DFT results

crystal, space group, system, functional, workfunction [eV]
tetragonal TiCoNiZn, I-4m2, "(100) surface, 7.7 Å thick", vdW-DF-C09, 4.0